[PBEsol] lone C ad-atom on Hf(0001) (remark: the adatom is metastable, as it's lower once it enters or rearranges the surface): distance to the closest Hf atom at the energetically most favorable site = 2.06 Å, Δz from the clean surface's topmost atom, at the most stable binding site = 0.39 Å, adatom local spin magnetic moment, magnitude, by Hirshfeld analysis at the energetically most favorable site = 0.00 μB